PBEsol gives tetragonal Ru$_2$Rh$_2$NiAl$_5$ (110) (P4mm) (slab thickness = 6.3 Å) a surface energy γ of 2.30 J m-2.

r²SCAN gives the V$_\text{Cu}^{×}$ defect in cubic Cu$_6$BiO$_8$ (Fm$\bar{3}$m) (30-atom supercell) an average outward displacement of the defect's nearest neighbors of 0.248 Å and a maximum host-atom displacement of 0.252 Å.

LDA predicts that tetragonal Zr$_4$RuRh (110) (P4/mmm) (slab thickness = 9.3 Å) (remark: doubtful: it includes the strain energy of another functional's geometry) has a surface energy γ of 1.93 J m-2.

PBEsol gives the N$_\text{i}^{×}$ defect in rhombohedral Y$_8$NSe$_3$S$_3$ (R$\bar{3}$m) (30-atom supercell) a density of states within about 0.4 eV of the Fermi energy of 0.393 states/eV per atom.

PET-OMat-S (machine-learned potential) predicts that the V$_\text{Sr}^{×}$ defect in rhombohedral SrLa$_2$HfO$_6$ (R3) (relative to the pure elements, supercell of 40 atoms) has an energy of formation of 7.78 eV.

r²SCAN gives the Ti$_\text{Zr}$ defect in monoclinic ScHfZr$_2$N (P2/m) (1 in every 12 substituted) a lattice constant a of 4.430 Å, a b lattice parameter of 4.633 Å, a unit-cell parameter c of 4.535 Å, an average of the 2 shortest interatomic distances from the doping site of 2.134 Å and a relative change in mean atomic volume of -1.150 %.

PBEsol gives the (110) surface of PdNiIn2 (Fm-3m) (9.0 Å film) a density of states within about 0.2 eV of the Fermi energy of 0.475 states/eV per atom.

SOGGA gives monoclinic V$_3$S$_4$ (C2/m) (remark: not the ground state) a net spin moment of 0.28 μB per atom.

PET-OMat-S (machine-learned potential) gives RuCo2Al (Fm-3m) an isotropic aggregate V$_P$ of 5.663 km/s, a transverse wave speed c$_T$ in a polycrystalline solid of 2.643 km/s and a Debye temperature derived from elastic moduli of 382.2 K.

rVV10 predicts that the Te$_\text{Cu}$ defect in orthorhombic CuSiO$_3$ (Pmma) (1 in every 8 substituted) (remark: not the ground state) has a lattice constant a of 9.289 Å, a b lattice parameter of 2.894 Å, a unit-cell parameter c of 4.652 Å, an average of the 4 shortest interatomic distances from the doping site of 2.064 Å and a relative change in mean atomic volume of 5.825 %.

LDA gives the Pb$_\text{Si}$ defect (3-fold site) in monoclinic Sc$_3$Cu$_4$Si$_4$ (C2/m) (1 in every 12 substituted) a density of states within about 0.4 eV of the Fermi energy of 0.271 states/eV per atom.

HISS predicts that cubic RuH (110) (Fm$\bar{3}$m) (slab thickness = 8.4 Å) (remark: doubtful: it includes the strain energy of another functional's geometry) has a surface energy γ of 2.38 J m-2.

PBEsol gives the P$_\text{As}^{×}$ defect in rhombohedral Al$_4$N$_2$PAs (R3m) (relative to the pure elements, supercell of 32 atoms) an energy of formation of -0.61 eV.

N12 gives monoclinic Zn$_4$Ga$_5$Al$_2$ (C2/m) a density of states within about 0.4 eV of the Fermi energy of 0.346 states/eV per atom.

HSE06 predicts that the (100) surface of VO2 (P-1) (4.6 Å film) has an ionization energy of 6.39 eV.

r²SCAN predicts that tetragonal TaRh$_8$ (I4/mmm) has a formation energy of -0.26 eV/atom.